First-principles data

IrScSi3 [I4mm] by r²SCAN → states at the Fermi level per eV per atom of its element (Sc 3d) 0.38, states at the Fermi level per eV per atom of its element (Ir 5d) 0.21, states at the Fermi level per eV per atom of its element (Si 3p) 0.16
AgPt9Sc2 [P4/mmm] by r²SCAN → interband ε2 (3 eV) 14, interband ε2 (5 eV) 8.3
Ti2S3 [C2/m] by r²SCAN → electrons per atom (filled shells, Ti 3d) 2.8, band centre from the Fermi level (filled shells, Ti 3d) -3.26 eV, electrons per atom (filled shells, S 3p) 4.6, band centre from the Fermi level (filled shells, S 3p) -4.32 eV
Mo2ZnBa3O9 [C2] by r2SCAN+U → electrons per atom (filled shells, Ba 5p) 5.9, band centre from the valence band top (filled shells, Ba 5p) -11.90 eV, electrons per atom (filled shells, Zn 3d) 9.9, band centre from the valence band top (filled shells, Zn 3d) -5.91 eV, electrons per atom (filled shells, Mo 4d) 3.5, band centre from the valence band top (filled shells, Mo 4d) -4.84 eV
Zn4AgLa2Ge3 [P-4m2] by r²SCAN → mean Bader basin volume (La) 22.8 Å³, mean Bader basin volume (Ag) 21.1 Å³, mean Bader basin volume (Zn) 15.7 Å³, mean Bader basin volume (Ge) 22.7 Å³
FeNa2GeF6 [P1] by r2SCAN+U → mean Bader charge (Na) 0.90 e, mean Bader charge (Fe) 1.59 e, mean Bader charge (Ge) 1.55 e, mean Bader charge (F) -0.82 e
half-Heusler NbIrGe [F-43m] by r²SCAN → bulk modulus 206 GPa
ordered Sr0.5Ca0.5Al [Cmcm] by r²SCAN → interband ε2 (0.5 eV) 52, interband ε2 (0.75 eV) 26, interband ε2 (1 eV) 14, interband ε2 (1.25 eV) 15, interband ε2 (1.5 eV) 12, interband ε2 (2 eV) 16
Y2TaNi9 [P4/mmm] by r²SCAN → electrons per atom (filled shells, Y 4d) 2.6, band centre from the Fermi level (filled shells, Y 4d) -2.66 eV, electrons per atom (filled shells, Ta 5d) 4.1, band centre from the Fermi level (filled shells, Ta 5d) -3.49 eV, electrons per atom (filled shells, Ni 3d) 8.9, band centre from the Fermi level (filled shells, Ni 3d) -1.79 eV
ScDySb [P4/nmm] by r2SCAN+rVV10 (remark: 4f levels left out) → states at Fermi level with spin-orbit coupling 0.63 per eV per atom
La5Pb3 [P63/mcm] by r²SCAN → nearest neighbours (La–Pb) 3.29 Å, nearest neighbours (La–La) 3.48 Å
GaAuSb [P-1] by r²SCAN → absorption of a small sphere in water (400 to 700 nm) 10 μm²/μm³, absorption of a small sphere in water (700 to 1350 nm) 2.5 μm²/μm³
Sn5RhLa [P4/mmm] by r²SCAN → width of hyperbolic range 0.00 eV, mean interband ε2 from 800 to 2500 nm 49
GaRu2Sc2 [P4/mbm] by r²SCAN → absorption of a small sphere in water (400 to 700 nm) 11 μm²/μm³, absorption of a small sphere in water (700 to 1350 nm) 3.5 μm²/μm³
CaMg7 [P-6m2] by r²SCAN → nearest neighbours (Mg–Mg) 3.20 Å, nearest neighbours (Ca–Mg) 3.27 Å
W5Al [Cmmm] by r²SCAN → colour CIELAB (L*) 81, colour CIELAB (a*) 1, colour CIELAB (b*) 1, colour CIELAB (C*) 2
NiCoCr4S8 [F-43m] by r²SCAN → bulk modulus 91 GPa
Cu4Hf3Si4 [Immm] by r²SCAN → nearest neighbours (Cu–Si) 2.20 Å, nearest neighbours (Hf–Si) 2.84 Å
RuCd3Na3O8 [R-3m] by r²SCAN → electrons per atom (filled shells, Cd 4d) 9.9, band centre from the Fermi level (filled shells, Cd 4d) -7.03 eV, electrons per atom (filled shells, Ru 4d) 5.3, band centre from the Fermi level (filled shells, Ru 4d) -4.97 eV, electrons per atom (filled shells, O 2p) 5.1, band centre from the Fermi level (filled shells, O 2p) -2.54 eV
RhMnV6 [Amm2] by r²SCAN → plasma frequency 4.06 eV, rms Fermi velocity 3.85 ×10⁵ m/s, resistivity times mean free path 13.0 ×10⁻¹⁶ Ω m², lowest plasma frequency 3.59 eV, highest plasma frequency 4.40 eV, resistivity times mean free path along best axis 11.7 ×10⁻¹⁶ Ω m²
Ru4InSr10O20 [I4/m] by r²SCAN → states at the Fermi level 0.053 per eV per atom
AlIn2MnS6 [C2/c] by r²SCAN → hole mass (at 2° from c) 2.0 m_e, hole mass (along b) 6.0 m_e, hole mass (at 2° from the normal to the bc plane) 6.1 m_e
Cs5PTe [P4/mmm] by r2SCAN+rVV10 → calculated least direct gap with spin-orbit coupling 0.76 eV
AuPtY2 [Pmc21] by r²SCAN → interband ε2 (3 eV) 11, interband ε2 (5 eV) 7.2
Mg8Ni2Rh [C2/m] by r²SCAN → volume 17.1 Å³ per atom
Ga2Pt4Sr3 [C2/m] by r²SCAN → unscreened plasma energy of free electrons 3.44 eV, least unscreened plasma energy over polarisations 2.46 eV, lowest plasmon 11.87 eV, plasmonic quality −ε1/ε2 at 633 nm 0.02, sunlight absorbed by an opaque piece 45 %, daylight through a 10 nm film 33 %
Mo4LaNa5O16 [I41/a] by r²SCAN → electrons per atom (filled shells, O 2p) 4.8, band centre from the valence band top (filled shells, O 2p) -1.67 eV
CuBaGe [P-6m2] by r²SCAN → plasma frequency 4.22 eV, rms Fermi velocity 5.06 ×10⁵ m/s, resistivity times mean free path 17.4 ×10⁻¹⁶ Ω m², lowest plasma frequency 1.41 eV, highest plasma frequency 5.07 eV, resistivity times mean free path along best axis 12.4 ×10⁻¹⁶ Ω m²
ZnZr2Sc [Cm] by r²SCAN → volume 21.0 Å³ per atom
Zn3AuSc [Imm2] by r²SCAN → plasma frequency 5.34 eV, rms Fermi velocity 7.21 ×10⁵ m/s, resistivity times mean free path 12.9 ×10⁻¹⁶ Ω m², lowest plasma frequency 4.93 eV, highest plasma frequency 5.78 eV, resistivity times mean free path along best axis 11.1 ×10⁻¹⁶ Ω m²
Na2UO6Te [R3] by r2SCAN + SOC → r2SCAN gap with the coupling 1.03 eV
Al5Ag7Ba [Imm2] by r²SCAN → states at the Fermi level per eV per atom of its element (Ba 5d) 0.60, states at the Fermi level per eV per atom of its element (Ag 4d) 0.043, states at the Fermi level per eV per atom of its element (Al 3p) 0.27